4-atom titanium cluster on the (111) surface of platinum, most stable 3D or vertical isomer by r2SCAN+rVV10 → minimum Ti-Ti interatomic distance in the cluster 2.69 angstrom, shortest interatomic distance to Pt in the surface 2.43 angstrom, Bader charge transfer from the cluster to the support (positive when the cluster loses electrons) 3.25 e, Hirshfeld net spin population N↑ − N↓ of the cluster 4.0 Bohr magnetons, adhesion energy from a single-point free-cluster reference at the supported geometry (positive if bound) 14.96 eV
m-HfO₂(-111)-supported Ti_5 cluster (bare support), most stable 3D or vertical isomer by r2SCAN+rVV10 → minimum Ti-Ti interatomic distance in the cluster 2.48 angstrom, shortest interatomic distance to O in the surface 2.02 angstrom, Bader charge transfer from the cluster to the support (positive when the cluster loses electrons) 1.74 e, Hirshfeld net spin population N↑ − N↓ of the cluster 0.2 Bohr magnetons, adhesion energy from a single-point free-cluster reference at the supported geometry (positive if bound) 8.73 eV